Calculations on the reaction O-H* + AlH3(NMe3) → O-AlH2(NMe3)* + H2 (AlH3(NMe3) = trihydrido(trimethylamine)aluminium) on methylated a-SiO2 slab modeling SiOCH, bearing 2.8 Si-CH3 groups and 1.4 OH groups per nm² (surface cell area 1.45 nm²) with r2SCAN+rVV10 (remark: one patch of a glass that a learned potential made; the slab may have a lower form) yield a transition-state Bader charge of the reacting O atom of -1.56 e and a transition-state Bader charge of the reacting Al atom of 2.40 e.